Computed values

| formula | space group | method | remark | result |
|---|---|---|---|---|
| CaAuAs | P-62m | PET-OMAD-S (machine-learned potential) | without LO-TO splitting | highest optical phonon frequency at Γ 228 cm^-1 |
| SrTaIr | P4/nmm | PBEsol | - | compression modulus 64 GPa |
| MgBeGe2As4 | #82 | BEEF-vdW | without LO-TO splitting | highest optical phonon frequency at Γ 462 cm^-1 |
| Si2GeSn | #42 | r²SCAN | - | mean atomic volume 25.4 Å³ per atom |